Calculated properties

DFT-r2SCAN gives VWFe₄Al₂ in #123 (1 + 1 superlattice) (remark: doubtful) a density of states within about 0.4 eV of the Fermi level of 0.476 states/eV per atom and a spin polarisation near the Fermi level of 77.71 %. revPBE predicts that dhcp Pd in #194 (remark: doubtful) has a density of states within about 0.4 eV of the Fermi level of 1.708 states/eV per atom. WC predicts that ZrWSn2Se4S4 in C2/m (1 + 1 superlattice) has a density of states within about 0.4 eV of the Fermi level of 0.432 states/eV per atom.